Computed values

formula	symmetry	system	functional	remark	surface formation energy [J/m2]
TiWNi₂Si₂	No. 11	(0 1 0) surface plane, 5.4 Å film	r²SCAN	-	2.76
LaSF	No. 187	(112̄0) surface plane, 8.2 Å film	LDA	doubtful: it includes the strain energy of another functional's geometry	1.02
LiRhSe₂	No. 164	(101̄0) surface plane, 13.0 Å film	PBEsol	-	0.84
CaSc₄Zn₅	No. 123	(1 0 1) surface plane, 9.9 Å film	WC	doubtful: it includes the strain energy of another functional's geometry	1.70
CaZnP	No. 12	(1 1 0) surface plane, 7.4 Å film	BEEF-vdW	doubtful: it includes the strain energy of another functional's geometry	0.95
NbPd3Zn2	P4/mmm	(110) surface, 4.0 Å film	r²SCAN	-	1.79
FeCoNi₂	No. 164	(112̄0) surface plane, 4.9 Å film	PBEsol	-	2.78
ordered FrBr₀.₈I₀.₂	No. 71	(1 0 0) surface plane, 5.2 Å film	HSEsol	doubtful: it includes the strain energy of another functional's geometry	0.14
ordered Cd₀.₄Zn₀.₆S₀.₈Se₀.₂	No. 44	(1 0 0) surface plane, 5.9 Å film	HSE06	-	0.44
Ca2Pd2Cu	Fdd2	(100) surface, 9.6 Å film	vdW-DF-cx	doubtful: it includes the strain energy of another functional's geometry	1.35
mixed-valence perovskite CsAuBr₃	-	(1 0 0) surface plane, 11.5 Å film	r²SCAN	-	0.14
KTlCl₄	No. 88	(0 0 1) surface plane, 7.5 Å film	PET-OMat-S (machine-learned potential)	-	0.06